DFT results

hexagonal Be2C (P6_3mc), (11-20) facet by DFT (r2SCAN) => surface energy 2.01 J/m²
triclinic BaCl2F7 (P1), (1 -1 0) facet by DFT (r2SCAN) => surface energy 0.17 J/m²
monoclinic Fe3InO6 (Pc), (1 0 0) facet by DFT (r2SCAN) => surface energy 1.20 J/m²
Zr9CoPd9Pb8Bi (Imm2), (010) surface by DFT-PBEsol => surface energy 1.37 J/m²
hexagonal ScV2Re3C4 (P6_3/mmc), (10-12) facet by DFT (r2SCAN) (remark: perhaps lowered by a distortion) => surface energy 2.59 J/m²
hexagonal Ti2AlN (P6_3/mmc), (0001) facet by DFT (r2SCAN) => surface energy 2.37 J/m²
Zr4NiSi4 (C2/m), (114) surface, no spin by DFT (r2SCAN) => surface energy 1.90 J/m²
TlCu3Ti2S5 (Cmcm), (001) surface by DFT (r2SCAN) => surface energy 0.40 J/m²